formula	space group	system	theory	longitudinal elastic stiffness along the plane's normal [GPa]
Ga2O3 (gallia)	C2/m	decohesion between adjacent (-201) planes, isostructural with β-Ga2O3, b < c < a setting, β = 104°, puckered cut with the two halves intermeshing by 0.03 Å, Ga as the outermost atoms of both	r²SCAN	294
NbC (niobium(IV) carbide)	Fm-3m	decohesion between adjacent (211) planes, a cut that shares one atomic plane's atoms between the two sides, with C outermost on one side and Nb on the other	r²SCAN	583
C (carbon)	P63/mmc	decohesion between adjacent (0001) planes, layered graphitic form, cut through a 3.33 Å gap between planes of atoms	r2SCAN+rVV10	42